First-principles data

DFT-HSE06 predicts that SH at an selenium site in freestanding monolayer 2H-WSe2 (remark: the spin is unsure; such sites, shapes and spins missed their lab check) has a net magnetic moment from spin at q = -1 of 0.0 μ_B. RPBE-D3(0) on r2SCAN+rVV10 geometries gives one NO molecule on free-standing monolayer h-BN with a triangular nine-atom hole (six B and three N) whose 9 rim atoms each carry one H (in its physisorption well on the way out) a net magnetic moment of 1 μ_B. DFT-HSE06 predicts that a regular Si-Si bond near the SiO2/Si(001) interface (model 3) (d = 1.5 Å into Si from interface 1, site coordinated by 1 O and 3 Si atoms) (remark: one site in one model) has a M_tot (spin) for charge state +2 of 0.00 μ_B and a smallest Si-Si interatomic distance across the vacant site (charge state +2) of 3.06 angstrom. DFT-HSE06 gives an O vacancy with added 2 H near the interface of amorphous Al2O3 on bixbyite In2O3(001) (1.2 Å into the amorphous Al2O3 from interface 1) (remark: one site in one model) a M_tot (spin) for charge state +2 of 0.00 μ_B. DFT-HSE06 predicts that a Ga dangling bond (backed by three N) near the interface of SiO2 on the polar faces of Al0.25Ga0.75N (0.6 Å into the Al0.25Ga0.75N from interface 1, the metal face, (0001), of Al0.25Ga0.75N against SiO2) (remark: one site in one model) has a M_tot (spin) for charge state -1 of 0.00 μ_B, a shortest bond length of the Ga atom, to N, charge state -1 of 2.174 angstrom and an intrinsic atomic orbital charge, Ga atom, q = -1 of 0.30 e. DFT-HSE06 gives an O vacancy with added H and F near the interface of amorphous Al2O3 on amorphous InGaZn4O7 (0.1 Å into the amorphous Al2O3 from interface 1) (remark: one site in one model) a M_tot (spin) for charge state +2 of 0.00 μ_B. DFT-HSE06 predicts that a V_O + NH complex near the a-Al2O3/a-InGaZnO4 interface (d_int = 0.4 Å (in a-Al2O3, from interface #2)) (remark: one site in one model; the passivant doesn't stay bonded at the defect) has a M_tot (spin) for charge state +4 of 2 μ_B and a Hirshfeld spin moment of the N atom carrying the most spin, charge state +4 of 1.04 μ_B. DFT-HSE06 gives a Ga vacancy with added 3 H near the interface of amorphous SiO2 on amorphous InGaZnO4 (model 2) (d_int = 2.4 Å (in a-InGaZnO4, from interface #1)) (remark: one site in one model) a M_tot (spin) for charge state +2 of 0.00 μ_B. DFT-HSE06 predicts that As_S defect in a free-standing 1T-SnS2 monolayer (remark: such sites, shapes and spins missed their lab check) has a net magnetic moment from spin at q = +2 of 1 μ_B, a shortest As–S bond length, charge state +2 of 2.26 angstrom, a Bader charge of As for the defect in charge state +2 of 0.23 e, a net magnetic moment from spin at q = +1 of 0.0 μ_B, a shortest As–S bond length, charge state +1 of 2.28 angstrom and a Bader charge of As for the defect in charge state +1 of 0.08 e. DFT-HSE06 predicts that a near-interface Zn vacancy with added H in an amorphous HfO2/amorphous InGaZn4O7 stack (d_int = 2.2 Å (in a-InGaZn4O7, from interface #1)) (remark: one site in one model; the passivant doesn't stay bonded at the defect; the defect moves or rebonds away from this site) has a M_tot (spin) for charge state +1 of 0.00 μ_B, a shortest bond length of the H atom, to O, charge state +1 of 0.973 angstrom and an intrinsic atomic orbital charge, H atom, q = +1 of 0.37 e. DFT-HSE06 gives interstitial H near the a-HfO2/a-InGa3Zn2O8 interface (3.4 Å inside a-HfO2 from interface 2, coordinated by 1 O (q = +1) or 2 Hf (q = -1)) (remark: one site in one model) a M_tot (spin) for charge state 0 of 1 μ_B, a shortest bond length of the H atom, to Hf, charge state 0 of 2.218 angstrom, an intrinsic atomic orbital charge, H atom, q = 0 of 0.01 e and a Hirshfeld spin moment of the H atom carrying the most spin, charge state 0 of 0.35 μ_B. DFT-HSE06 gives Sn on Ga's site with added H near the interface of amorphous Al2O3 on amorphous InGa3Zn2O8 (0.7 Å into the amorphous InGa3Zn2O8 from interface 1) (remark: one site in one model) a M_tot (spin) for charge state +2 of 0.00 μ_B.